DFT results

r2SCAN+rVV10 predicts that Sb at the Sn position in CoB$_{2}$SnO$_{6}$ (space group R$\bar{3}$, No. 148) (1 in 4) has a ΔE$_{sub}$ of 2.45 eV.
AM05 predicts that Hg at the Zn position in Ba$_{3}$Sr$_{3}$AgZn$_{2}$ (space group P31m, No. 157) (1 in 6) (remark: doubtful: it includes the strain energy of another functional's geometry) has a ΔE$_{sub}$ of -1.00 eV.
DFT (PBEsol) gives Au substituting for Ni (4-fold site) in Ni5B3 (space group Fmmm) (1 in 20) a ΔE$_{sub}$ of 2.83 eV.
r2SCAN+D3(BJ)-ATM+SOC predicts that Ca substituting for Ag in Ag3NO3Se (space group R3c) (1 in 12) (remark: doubtful: it includes the strain energy of another functional's geometry) has a ΔE$_{sub}$ of -4.52 eV.
DFT (r2SCAN) gives Ge at the Si position in La$_{2}$RhSi$_{3}$ (space group P6/mmm, No. 191) (1 in 12) a ΔE$_{sub}$ of 0.04 eV.
AM05 predicts that Si substituting for Ge (site 1 of 3) in Sr2Ir3CuGe4 (space group C222) (1 in 12) (remark: doubtful: it includes the strain energy of another functional's geometry) has a ΔE$_{sub}$ of -0.54 eV.
SevenNet-l3i5 (machine-learned potential) predicts that Zn at the Pt position (site 2 of 2) in D024 TiPt$_{3}$ (1 in 24) has a ΔE$_{sub}$ of 0.32 eV.
TM gives Sc substituting for Pd (site 1 of 2) in D022 TaPd3 (space group I4/mmm) (1 in 27) (remark: doubtful: it includes the strain energy of another functional's geometry) a ΔE$_{sub}$ of 0.86 eV.
PET-OMAD-S (machine-learned potential) predicts that Sc at the Zr position in Zr$_{2}$Pd$_{9}$Zn (space group P4/mmm, No. 123) (1 in 4) has a ΔE$_{sub}$ of 0.08 eV.
DFT-LDA gives Cu substituting for Zn in RbZnInAs2 (space group C2/m) (1 in 6) (remark: doubtful: it includes the strain energy of another functional's geometry) a ΔE$_{sub}$ of 0.68 eV.
r2SCAN+SOC predicts that Na at the Zr position in ZrIr$_{5}$P (space group P4/mmm, No. 123) (1 in 4) has a ΔE$_{sub}$ of 5.68 eV.
rMS-RPBEl gives Bi at the Si position in Ni$_{6}$SiSb (space group P4/mmm, No. 123) (1 in 4) (remark: doubtful: it includes the strain energy of another functional's geometry) a ΔE$_{sub}$ of 2.92 eV.